{"formula": "HfTaSSe3", "sg": "Pm", "case": "sheet, 1 layer", "xc": "TM", "remark": "doubtful: it includes the strain energy of another functional's geometry", "enthalpy of formation [eV atom⁻¹]": -1.11}